{"compound": "tetragonal ThCoGeN", "space_group": "P4/nmm", "method": "r2SCAN", "maximum local magnetic moment [μ_B]": 1.31, "net magnetization [T]": 0.00, "absolute value of the spin polarization at EF [%]": 0.00, "FM stabilisation energy against the most favourable competing order [meV per magnetic atom]": -51}